Calculated properties

At the LDA on r2SCAN+rVV10 geometries level, a Pca2_1 Hf0.5Zr0.5O2 (001) slab in vacuum (6 cation layers) (polar axis c, Hf and Zr in alternate planes, at -1.5% biaxial strain, with 1 × (OH⁻ added on the positive face and H⁺ added on the negative face) per 26 Å² cell) (remark: not checked against measurements) shows a specific surface energy (mean of both faces, relative to the equally strained crystal and free H2O at 0 K) of 1.31 J/m², an energy relative to the bulk monoclinic (P21/c) phase without strain and free H2O at 0 K of 391.2 meV per cation and an energy of the equally strained parent crystal relative to the unstrained bulk monoclinic (P21/c) phase of 41.4 meV per cation.

At the HSE06 on r2SCAN+rVV10 geometries level, Ti-doped tetragonal ZrO2 (P42/nmc) with 12.5% of the cation sites substituted (fully relaxed Zr28Ti4O64 supercell, one special quasi-random structure) (remark: not checked against measurements) shows a computed band gap E_g (counting any defect levels) of 4.83 eV.

According to HSE06 ΔSCF on r2SCAN+rVV10 geometries, a C atom (in CH3Ga; bonded to 3 H and Ga) of reacted GaMe3 (split into CH3Ga (on O) and 2 × CH3 (on Al)) on clean (0001)-oriented α-Al2O3 surface (adsorbed at a surface density of 0.73 × 10¹⁴ per cm²) (remark: not checked against measurements; other products may be lower) has a ΔE_B(C 1s) relative to gas-phase TMGa (C bound to 3 H and Ga) of -0.48 eV.

At the optB88-vdW//rev-vdW-DF2 level, CH3NH* → CH2NH* + H* on Cu(111) (remark: the same calculation in rev-vdW-DF2 missed its lab check) shows a barrier height from the adsorbed reactant to the transition state of 1.15 eV.